Task: estimate the MACE-MPA-0 (machine-learned potential) result for LuGaSe2 [Pm] (remark: doubtful).
Answer: bulk modulus 63 GPa

Q: What does HSE12s give for BaPtSi3 [I4mm]?
A: The density of states within about 0.4 eV of the Fermi level is 0.286 states/eV per atom and the highest zone-centre vibration of the computed cell is 352.1 cm⁻¹.

Q: What does DD-RSH-CAM give for Sr2BiNbO6 [C2/m] (in the unit cell of Ba2BiNbO6)?
A: The calculated smallest direct gap is 3.969 eV.

Q: What does r2SCAN meta-GGA give for Ra2AsI [R-3m] (uniaxial [11-20] strain of -2%) (remark: without LO-TO splitting)?
A: The highest zone-center phonon is 133 cm-1.

Task: estimate the MACE-MPA-0 (machine-learned potential) result for Mg2Cd2Hg2TeS5 [C2] (uniaxial [010] strain of +1.5%) (remark: without LO-TO splitting).
Answer: highest zone-center phonon 307 cm-1

Q: What does r2SCAN meta-GGA give for ScGe2InSe5 [P3m1] (remark: doubtful: it includes the strain energy of another functional's geometry)?
A: The formation energy is -0.76 eV/atom.

Task: estimate the PET-OMat-S (machine-learned potential) result for Sc2InYN4 [P2/m].
Answer: formation energy -1.33 eV/atom

Task: estimate the DFT (PBEsol) result for HfIn5Pt4 [C2/m].
Answer: volume 19.9 Å³/atom

Task: estimate the r2SCAN meta-GGA result for Ga3AlPAs3 [R3m].
Answer: lowest optical phonon at the zone centre (negative if imaginary) 53.93 cm⁻¹

Q: What does PBEsol+D3 give for CsInO2 [R-3m]?
A: The elastic constant C33 is 171.3 GPa, the elastic constant C44 is 36.05 GPa, the Poisson's ratio (Hill average) is 0.284, the longitudinal speed of sound in a polycrystal is 4.778 km/s, the transverse speed of sound in a polycrystal is 2.624 km/s and the elastic Debye temperature is 342.4 K.

Task: estimate the r2SCAN+D3(BJ) result for LuCuOS [Cmme].
Answer: formation energy -2.22 eV/atom

Q: What does HSE06 hybrid DFT give for Mg2HgSeTe2 [P1]?
A: The highest zone-centre vibration of the computed cell is 277.6 cm⁻¹.

Task: estimate the DFT (PBEsol) result for Cu3Au-type Pd3Sn.
Answer: shear modulus (Hill average) 67.19 GPa, Young's modulus (Hill average) 179.2 GPa, elastic constant C11 245.8 GPa, elastic constant C12 146.2 GPa, elastic constant C44 82.11 GPa and Poisson's ratio (Hill average) 0.334

Q: What does r2SCAN meta-GGA give for La2BiSb [P4/mmm]?
A: The formation energy is -1.42 eV/atom.

Q: What does HSE06 hybrid DFT give for RbBeCl3 [Cmc21] (+0.8% uniaxial strain along [001])?
A: The calculated smallest direct gap is 6.804 eV.

Task: estimate the DD-r2SCANH result for Ga2Al2P3Sb [C2].
Answer: calculated band gap 1.88 eV